With rVV10, we obtain for C9H8BrNTe (space group P-1) an electron band mass of 1.61 m_0. Calculations on As4 Cd1 Mg1 Si2 (space group I-4) with PBEsol+D3 yield an electron band mass of 0.15 m_0. With DFT-LDA, we obtain for Au2 Hg1 S1 Se3 Si1 (space group Cm) an electron band mass of 0.32 m_0. With PBEsol+D3(BJ), we obtain for SiSe2 (space group P-3m1) an electron band mass of 0.33 m_0. Calculations on C6H2B2Cl2O4 (space group P-1) with r2SCAN+D3(BJ) (remark: doubtful: two programs disagree under rVV10) yield an electron band mass of 2.50 m_0. Calculations on S3 Sn1 Sr2 (space group C2/c) with r²SCAN (remark: doubtful) yield an electron band mass of 0.40 m_0. Calculations on C3 Hg1 N6 Sn2 (space group C2/m) with WC yield an electron band mass of 0.54 m_0. Calculations on Se5 Ta2 (space group Pmmn) with HSE06+D3 yield an electron band mass of 0.73 m_0. Calculations on Be2 Pb3 S5 (space group C2/m) with mBJ yield an electron band mass of 0.33 m_0. With r²SCAN, we obtain for Cs2 F6 La1 Rb1 (space group Fm-3m) an electron band mass of 0.50 m_0. With TASK, we obtain for NaCaClBr2 (space group Cmcm) an electron band mass of 0.95 m_0. With HSE12, we obtain for Ge1 Pt1 Te1 (space group Pca21) an electron band mass of 0.40 m_0. With HSE06+D3, we obtain for C2H9N4O4P (space group Cc) (at 1 GPa) an electron band mass of 2.89 m_0. With PBEsol+D3(BJ), we obtain for Mg2 S1 Se1 (space group P-4m2) (-1% uniaxial strain along [100]) an electron band mass of 0.24 m_0. Calculations on Sn1 Te6 Zn5 (space group P3m1) with GLLB-SC yield an electron band mass of 0.67 m_0. Calculations on Bi3 I1 O4 (space group P4/mmm) with GGA-PBEsol yield an electron band mass of 0.21 m_0. Calculations on Cl6 Mn2 Pb1 (space group P-31m) (+2% uniaxial strain along [0001]) with GGA-PBEsol yield an electron band mass of 1.16 m_0. With r2SCAN+rVV10, we obtain for Ca1 Ge1 Se4 Sn1 Sr1 (space group P1) an electron band mass of 0.36 m_0. Calculations on Cd2 Mg1 Te7 Zn4 (space group R3m) (at 2 GPa) with GGA-PBEsol yield an electron band mass of 0.09 m_0. With DFT-LDA, we obtain for C1 N6 O1 (space group Pnma) (+2.25% biaxial strain in the (001) plane, other dimensions held) (remark: doubtful: the differences between the cells may be largely numerical noise or rounding) an electron band mass of 3.42 m_0. With rVV10, we obtain for C3H3BrN2S3 (space group P21/m) an electron band mass of 3.61 m_0. Calculations on Br2 Cs1 Na1 (space group P4/nmm) (+1.5% biaxial strain in the (001) plane, other dimensions held) with HSE yield an electron band mass of 0.38 m_0. With GGA-PBEsol, we obtain for CsTaI6 (space group C2/m) an electron band mass of 0.89 m_0. With DFT-LDA, we obtain for Ge2 N2 O1 (space group Cmc21) (+2% uniaxial strain along [010], other dimensions held) an electron band mass of 0.34 m_0.